Calculated properties

[HSE06-D3(BJ)//r2SCAN+rVV10] a-SiO2 surface with OH coverage of 4.1 nm⁻², etch step (*O)SiF3 + Cl2(g) → *OCl + SiClF3(g) (Cl2 breaking the last Si-O back bond; once the site has reacted with 1 HF), at the silicon atom originally bound to fluorine at 1.56, 1.57 and 1.58 Å and to oxygen at 1.59 Å, with the 1.59 Å bond being cleaved, 1.45 nm² slab model (remark: one patch of a glass that a learned potential made; one site of one small amorphous model; the surface is metastable, as it has a lower form): calculated thin-slab bandgap (before the etch step, surface states included) = 7.44 eV, vacuum-referenced highest occupied eigenvalue of the slab prior to the step = -9.25 eV, lowest unoccupied level of the slab relative to the vacuum level before reaction = -1.81 eV, calculated E_gap (thin slab, incl. surface states, TS) = 1.87 eV, calculated HOMO–LUMO gap of the thin slab after the step (including surface states, any gaseous product removed) = 5.70 eV, E_HOMO − E_vac of the slab (after the step, any gaseous product desorbed) = -8.27 eV
[HSE06-D3(BJ)//r2SCAN+rVV10] dimerized Si0.5Ge0.5(100)-(2×1) with all dimer atoms singly capped by fluorine, etch step F2(g) → F (on a further Ge) + F (on the site's neighbour Ge and a further Si), with the surface's Ge-Si parted (the first reaction of F2 near the Ge-Ge back bond of (*Ge)(*Si)(*SiF)GeF), near the site: one Ge that starts bonded to Si at 2.37, Ge at 2.43, Ge at 2.45 and Ge at 2.45 Å, 1.22 nm² cell (remark: its k-points omit Γ, so the gap may be too wide; one random arrangement of the alloy): calculated thin-slab bandgap (before the etch step, surface states included) = 1.83 eV, vacuum-referenced highest occupied eigenvalue of the slab prior to the step = -7.37 eV, lowest unoccupied level of the slab relative to the vacuum level before reaction = -5.54 eV, calculated gap between the highest occupied and lowest unoccupied levels of the thin slab with adsorbed products, including surface states = 1.46 eV
[HSE06-D3(BJ)//r2SCAN+rVV10] a-Si3N4 with 4.3 NH2/nm² and 4.3 NH/nm², etch step (*N)2(*NH)Si(NH2) + HF(g) → (*N)(*NH)SiF(NH2) + *NH (HF breaking the Si-N back bond (to *N)), reaction site: Si, initial bonds to N: 1.71, 1.71, 1.81 and 1.85 Å, bond broken: 1.85 Å, cell area: 1.16 nm² (remark: its edge-sharing tetrahedra may be unusually reactive; one patch of a glass that a learned potential made; one site of one small amorphous model; the surface is metastable, as it has a lower form): calculated gap between the highest occupied and lowest unoccupied levels of the thin slab with adsorbed products, including surface states = 4.44 eV
[r2SCAN+rVV10] 4H-SiC(0001):H (1 H per top Si), etch step (*C)2Si(OH)2 + H2O(g) + H2O(g) → (*C)Si(OH)3 + *CH + H2O(g) (H2O breaking the Si-C back bond, with a second H2O as the proton's relay; once the site has reacted with 1 H2O), computational cell spanning 0.98 nm² in the surface plane (remark: on the hexagonally stacked one of this polytype's two terraces): calculated thin-slab bandgap (before the etch step, surface states included) = 2.78 eV, calculated HOMO–LUMO gap of the thin slab after the step (including surface states, any gaseous product removed) = 2.81 eV
[HSE06-D3(BJ)//r2SCAN+rVV10] hydrogen-passivated Si(100)-2×1 surface with one H bonded to each dimer Si atom, reaction Si-H* + Sn(iPr)(NMe2)3 → Si-Sn(iPr)(NMe2)2* + HNMe2 (ligand exchange on a hydrogen-ended surface), calculated in a cell of 1.18 square nanometers (remark: its k-points omit Γ, so the gap may be too wide): calculated electronic gap of the thin slab model with its surface states prior to the reaction step = 2.12 eV, position of the slab's highest filled level on the vacuum scale prior to the reaction step = -5.50 eV, slab LUMO energy relative to vacuum before the reaction step = -3.38 eV, calculated energy gap of the thin slab including surface states at the reaction's saddle point = 2.05 eV, calculated post-reaction bandgap of the thin slab with surface states included and any volatile product desorbed = 2.01 eV, energy of the slab's highest occupied state with respect to vacuum after reaction and desorption of any gaseous byproduct = -5.19 eV
[HSE06-D3(BJ)//r2SCAN+rVV10] Ge(110) with a monolayer of H (one on each outermost Ge atom), etch step (*Ge)(*GeH)GeF2 + H2O(g) → (*GeH)GeF2(OH) + *GeH (H2O breaking the Ge-Ge back bond; once the site has reacted with 1 HF), computational cell spanning 1.36 nm² in the surface plane (remark: its k-points omit Γ, so the gap may be too wide; the saddle covers only part of the step): calculated E_gap (thin slab, incl. surface states, TS) = 1.79 eV